{"formula": "hexagonal BN", "case": "B-on-N antisite defect, at the measured lattice, charge +1, spin 1/2, about C1 symmetry, nucleus: N with 3 B at 1.44 to 1.47 Å, 2.81 Å from the atom with the most spin", "xc": "HSE06", "remark": "the state is in doubt", "¹⁴N HFC principal value Aii (lowest in magnitude) [MHz]": 6.29, "principal component of A(¹⁴N) with the second-largest magnitude [MHz]": 6.81, "largest-magnitude principal value of the ¹⁴N hyperfine tensor [MHz]": 14.0, "core-polarization correction to the ¹⁴N Fermi-contact hyperfine coupling [MHz]": -1.85}
{"formula": "wurtzite AlN", "sg": "P63mc", "case": "B on Al's site next to Y on Al's site, charge +1, spin 1/2, about Cs symmetry, nucleus: N with 1 B at 1.46 Å, 2 Al at 1.91 to 1.92 Å and 1 Y at 2.22 Å, 3.31 Å from the atom with the most spin", "xc": "HSE06", "¹⁴N HFC principal value Aii (lowest in magnitude) [MHz]": -0.20, "principal component of A(¹⁴N) with the second-largest magnitude [MHz]": -0.23, "largest-magnitude principal value of the ¹⁴N hyperfine tensor [MHz]": 3.25, "core-polarization correction to the ¹⁴N Fermi-contact hyperfine coupling [MHz]": -1.05}